crystal	system	method	remark	s-orbital spin population in the atom's PAW sphere [electrons]	p-orbital spin population in the atom's PAW sphere [electrons]	d spin density integrated over the atom's PAW sphere [electrons]
non-crystalline In-Ga oxide of metal composition In:Ga = 3:1	In atom (neighbours O at 2.09, 2.14, 2.14, 2.18, 2.19 and 2.47 Å; nearest metal In at 3.24 Å; 4.74 Å from the defect) at an O vacancy holding one H (charge 0; as H on metal; the missing O was bonded to 2 In and 1 Ga; nearest metals In at 2.0 Å, In at 2.1 Å, In at 3.4 Å, In at 3.5 Å and In at 3.7 Å)	DFT-r2SCAN	a learned potential made the glass; this form is never the stable one in HSE06	0.002	0.001	0.002